First-principles data

| compound | symmetry | case | method | result |
|---|---|---|---|---|
| VRuCoSi₃ | #160 | -2% biaxial strain parallel to (0001) | WC | density of states N(E) averaged over approximately EF ± 0.2 eV 0.571 states/eV per atom |
| WSi₂C₃ | #44 | - | HSE06 | theoretical bandgap energy 0.0 eV |